Computed values

trigonal TaReS₃Se [P3m1, no. 156] by HSE06+D3(BJ) -> bulk elastic modulus 64 GPa
tetragonal Mg₃Cd₂ZnS₆ [P4̄m2, no. 115] by PET-OMat-S (machine-learned potential) -> cell volume per atom 24 Å³ per atom
rhombohedral CdHgZn₃S₅ [R3m, no. 160] by r²SCAN -> cell volume per atom 22 Å³ per atom
trigonal Ag₂GeSTe₂ [P3m1, no. 156] by PBEsol -> average DOS within approximately ±0.2 eV of the Fermi level 0.591 states/eV per atom
LaSr4 [R-3m] by PET-OMAD-S (machine-learned potential) -> elastic stiffness c44 15.40 GPa, Poisson's ratio ν_H in the Hill approximation 0.105, isotropic aggregate V_P 3.284 km/s, transverse elastic wave velocity in the polycrystal 2.181 km/s, elastic Debye temperature θ_D 198.0 K
trigonal Sn₂Ge₃C [P3m1, no. 156] by HSE06 -> average DOS within approximately ±0.2 eV of the Fermi level 0.090 states/eV per atom, shear modulus (VRH average) 45.70 GPa, Young's modulus (Voigt–Reuss–Hill average) 113.8 GPa, elastic stiffness c11 133.8 GPa, elastic stiffness c12 45.80 GPa, elastic stiffness c13 33.79 GPa
trigonal GeSi₂C₂Sn [P3m1, no. 156], [11̄00]–[112̄0] shear strain: +1.8% by HSE12s -> average DOS within approximately ±0.2 eV of the Fermi level 0.097 states/eV per atom
orthorhombic dipotassium ditelluride (KTe) [Pbam, no. 55] by PBEsol -> calculated E_g 0.7 eV